DFT results

| Formula | Symmetry | Functional | Electrons outside the atoms per formula unit |
|---|---|---|---|
| Ga3Mg9Ca | C2/m | r²SCAN | 0.66 |